DFT results

When Sb3SrTh5 [Pm] is calculated with r²SCAN+rVV10, the density is 9.43 g/cm³, the energy above competing phases is 186 meV/atom, the cohesive energy is 5.30 eV/atom and the states at Fermi level is 0.75 per eV per atom.
Experimentally, InN (P63mc) has a band gap of 0.7 eV (wurtzite, 298 K, approximate) and a density of 6.88 g/cm³. We ran HSE on wurtzite InN [P63mc] and found that its theoretical least direct gap is 0.71 eV and its density is 6.93 g/cm³.